First-principles data

trigonal Na2CdSTe (P3m1), shear strain of +1.12% between the [1-100] and [0001] directions / HSE / average nearest-neighbor distance ⟨d_NN⟩ 2.738 Å / smallest first-neighbour distance of sulfur 2.540 Å / distance from S to its farthest first-shell neighbor 3.034 Å
SrCuP (P63/mmc), on the lattice of BaCuP / r²SCAN / average nearest-neighbor distance ⟨d_NN⟩ 2.726 Å / ⟨d⟩ from the Sr site to its 12 NNs 3.339 Å
tetragonal LaMg4Ge3 (P4/mmm), using the SrMg4Ge3 cell parameters / r²SCAN / average nearest-neighbor distance ⟨d_NN⟩ 2.769 Å / ⟨d⟩ from the La site to its 16 NNs 3.516 Å
monoclinic Fr2Ga2P2O (C2/m), using the Fr2Ga2As2O cell parameters / HSE / average nearest-neighbor distance ⟨d_NN⟩ 2.460 Å / ⟨d⟩ from the P site to its 3 NNs 2.470 Å
orthorhombic PtRhCu2 (Cmmm), using the PtAgCu2 cell parameters / r²SCAN / average nearest-neighbor distance ⟨d_NN⟩ 2.639 Å / ⟨d⟩ from the Rh site to its 12 NNs 2.704 Å
trigonal GeSb4Te7, uniaxially strained by +2.4% along [1-100], zero transverse strain / r2SCAN+rVV10 / average nearest-neighbor distance ⟨d_NN⟩ 3.014 Å / smallest first-neighbour distance of antimony 2.998 Å / distance from Sb to its farthest first-shell neighbor 3.194 Å
cubic Cu3SbSe4 (P-43m), using the Cu3AsSe4 cell parameters / r²SCAN / average nearest-neighbor distance ⟨d_NN⟩ 2.382 Å / ⟨d⟩ from the Sb site to its 4 NNs 2.577 Å
orthorhombic Rh2CuZn3 (Cmmm), using the Rh2AgZn3 cell parameters / r²SCAN / average nearest-neighbor distance ⟨d_NN⟩ 2.587 Å / ⟨d⟩ from the Cu site to its 14 NNs 2.792 Å